Calculated properties

RuPt4 [I4/mmm] was studied in PET-MAD-S 1.6 (machine-learned potential), where its bulk modulus equals 232 GPa.